Calculated properties

CoSr3Sb2O9 [C2/m, monoclinic] / HSE06 hybrid DFT / ε_inf: 3.87 / refr. index: 1.97 / linear birefringence: 0.022 / R (below E_g): 0.106 / clamped-ion polarisability: 22.4 Å³ per formula unit
K3Co(CN)6 [P21/c] / HSE06 hybrid DFT / ε_inf: 2.35 / refr. index: 1.53 / linear birefringence: 0.013 / R (below E_g): 0.044 / clamped-ion polarisability: 21.3 Å³ per formula unit
SiB3 [Imma, orthorhombic] / r2SCAN meta-GGA / ε_inf: 10.4 / lattice contribution to the permittivity ε_latt: 1.60 / refr. index: 3.22 / linear birefringence: 0.532 / R (below E_g): 0.277 / clamped-ion polarisability: 7.36 Å³ per formula unit
Rb3AlO3 [C2/m] / r2SCAN meta-GGA / ε_inf: 2.77 / lattice contribution to the permittivity ε_latt: 5.94 / refr. index: 1.66 / linear birefringence: 0.025 / R (below E_g): 0.062 / clamped-ion polarisability: 12.0 Å³ per formula unit
NbYbO4 [C2/c, monoclinic] / HSE06 hybrid DFT / ε_inf: 4.38 / refr. index: 2.09 / linear birefringence: 0.098 / R (below E_g): 0.125 / clamped-ion polarisability: 9.03 Å³ per formula unit
Na2S5 [Pnma, orthorhombic] / r2SCAN meta-GGA / ε_inf: 3.99 / lattice contribution to the permittivity ε_latt: 2.32 / refr. index: 2.00 / linear birefringence: 0.225 / R (below E_g): 0.111 / clamped-ion polarisability: 19.4 Å³ per formula unit
ScBiTeO6 [P-31c, trigonal] / HSE06 hybrid DFT / ε_inf: 4.45 / refr. index: 2.11 / linear birefringence: 0.047 / R (below E_g): 0.127 / clamped-ion polarisability: 15.5 Å³ per formula unit
Ca2SiB2O7 [P-421m] / HSE06 hybrid DFT / ε_inf: 2.91 / refr. index: 1.70 / linear birefringence: 0.007 / R (below E_g): 0.068 / clamped-ion polarisability: 11.2 Å³ per formula unit
Ru3Ti2As2 [R3m, rhombohedral] / r2SCAN meta-GGA / ε_inf: 26.4 / lattice contribution to the permittivity ε_latt: 25.9 / refr. index: 5.14 / linear birefringence: 0.089 / R (below E_g): 0.454 / clamped-ion polarisability: 22.5 Å³ per formula unit
PtSrO3 [Cmcm, orthorhombic] / HSE06 hybrid DFT / ε_inf: 5.78 / refr. index: 2.40 / linear birefringence: 0.493 / R (below E_g): 0.170 / clamped-ion polarisability: 9.14 Å³ per formula unit
ScNb3(PO4)6 [R3] / r2SCAN meta-GGA / ε_inf: 3.28 / lattice contribution to the permittivity ε_latt: 7.76 / refr. index: 1.81 / linear birefringence: 0.038 / R (below E_g): 0.083 / clamped-ion polarisability: 50.5 Å³ per formula unit
ScSiTe3 [P-31m, trigonal] / r2SCAN and r2SCAN+rVV10 / ε_inf: 9.35 / lattice contribution to the permittivity ε_latt: 3.37 / refr. index: 3.06 / linear birefringence: 0.684 / R (below E_g): 0.257 / clamped-ion polarisability: 26.9 Å³ per formula unit